First-principles data

According to r²SCAN+rVV10, B_Al at the 180° domain wall parallel to (10-10) in hexagonal wurtzite AlN (the zigzag inversion boundary IDB*, at -2% biaxial strain across the polar axis, charge 0, one defect per 92 Å² of wall) has a shortest bond of B (at its best place at the wall) of 1.64 Å, a Bader charge of B (at its best place at the wall) of 2.22 e, a shortest bond of B (in its preferred domain) of 1.64 Å and a Bader charge of B (in its preferred domain) of 2.20 e.

According to r²SCAN+rVV10, an associated pair of B-on-Al and Sc-on-Al defects in wurtzite AlN, located at the 180° domain wall with wall plane (11-20) (the armchair inversion boundary, charge 0, defect at (0.333, 0.667, 0) and (-0.667, -0.333, 0) of the non-polar parent's cell, one defect per 107 Å² of wall) has a shortest bond of B (at its best place at the wall) of 1.61 Å, a Bader charge of B (at its best place at the wall) of 2.21 e, a shortest bond of Sc (at its best place at the wall) of 2.03 Å, a Bader charge of Sc (at its best place at the wall) of 1.88 e, a shortest bond of B (in its preferred domain) of 1.62 Å and a Bader charge of B (in its preferred domain) of 2.19 e.